Calculated properties

r2SCAN+U run on silver titanate (space group #185) finished: volumetric mass density = 6.44 g/cm³, energy above the convex hull of competing phases = 0 meV/atom